DFT results

1. delafossite AgScO2 (R-3m), Sc interstitial (Sc_i): r²SCAN with HSE06 band edges no. of unpaired electrons for defect charge -3 0.00
2. HfTi2Ni4Sb4(101) (I-42m), top layer a half-occupied layer of Sb, then Ni: r2SCAN meta-GGA surface energy 1.62 J/m^2
3. Sb2S3 (C2/m), Sn on Sb's site, site 4i at 0.13 0 0.49, in the growth that favours it most: r²SCAN+rVV10 with HSE06 band edges formation energy E_f of the defect with charge +1 for a Fermi level at the top of the valence band 0.21 eV, formation energy E_f of the defect with charge 0 for a Fermi level at the top of the valence band 1.00 eV, formation energy E_f of the defect with charge -1 for a Fermi level at the top of the valence band 1.54 eV
4. 4H-carborundum, complex of Be on the Si site and Ga on the Si site (Be_Si–Ga_Si): HSE06 hybrid DFT binding energy Eb (positive means attraction) for (Be_Si–Ga_Si)⁰ formed from Be_Si⁰ + Ga_Si⁰ 0.29 eV, binding energy Eb (positive means attraction) for (Be_Si–Ga_Si)⁻¹ formed from Be_Si⁰ + Ga_Si⁻¹ 0.20 eV, binding energy Eb (positive means attraction) for (Be_Si–Ga_Si)⁻² formed from Be_Si⁻¹ + Ga_Si⁻¹ -0.35 eV, binding energy Eb (positive means attraction) for (Be_Si–Ga_Si)⁻³ formed from Be_Si⁻² + Ga_Si⁻¹ -0.98 eV
5. C6H18CoHgN4Sb2Se5 (P-1): r²SCAN+rVV10 monolayer EA 2.14 eV, monolayer thickness excluding van der Waals radii 13.02 Å, interlayer d-spacing of the bulk 11.59 Å, shortest interlayer contact 2.52 Å
6. MgInCr4Se8(110) (F-43m), top layer a half-occupied layer of Se, then Cr, Cr, 2 Se and MgInCr2Se4: r2SCAN meta-GGA work function Φ 5.02 eV
7. CuScHfSe4 (Imma), Al on the Hf site (Al_Hf), in the growth environment that most promotes this defect: r²SCAN with HSE06 band edges formation energy E_f of the defect with charge 0 for a Fermi level at the top of the valence band 0.87 eV, formation energy E_f of the defect with charge -1 for a Fermi level at the top of the valence band 0.88 eV
8. monoclinic zirconium(IV) oxide, complex of Ca on the Zr site and the F interstitial (Ca_Zr–F_i): r2SCAN meta-GGA (remark: Ca_Zr–F_i(-1) can rearrange into a lower defect; the host may rearrange around Ca_Zr–F_i(-1); Ca_Zr–F_i can rearrange into a lower defect; the host may rearrange around Ca_Zr(0); F_i can rearrange into a lower defect) binding energy Eb (positive means attraction) for (Ca_Zr–F_i)⁻¹ formed from Ca_Zr⁰ + F_i⁻¹ 1.69 eV